Calculated properties

Within r2SCAN meta-GGA, the Hf-Ta-Mo-Rh compound HfTaMoRh (space group F-43m, No. 216) is found to have a computed electronic band gap of 0.00 eV.

the Ti-Co-Ga compound Ti2CoGa (space group P4/mmm, No. 123) was studied in r2SCAN meta-GGA, where its computed electronic band gap equals 0.00 eV.